DFT results

## ordered MoSe$_{0.75}$Te$_{1.25}$ (Cm)
GLLB-SC results
hole eff. mass (directional harmonic avg.): 1.750 m₀

## SrSn2Te3 (P-3m1)
DFT-r2SCAN results
calculated lowest direct bandgap: 0.903 eV

## Mn$_2$Y$_3$Ge$_7$ (P2/m), V$_{Ge}$ (q = 0) center (site 3 of 4), 24 atoms per supercell
AM05 results
N(E) within ~0.4 eV of E$_F$: 0.650 states/eV per atom
spin polarization near E$_F$: -6.67 %
net spin magnetic moment per cell: 2.033 μ_B
max. atomic spin moment m$_s$: 1.489 μ_B

## PtMg$_4$Si$_2$ (R$\bar{3}$m), Al$_{Pt}$ center, substituted fraction x = 1/4
DFT-PBEsol results
N(E) within ~0.4 eV of E$_F$: 0.292 states/eV per atom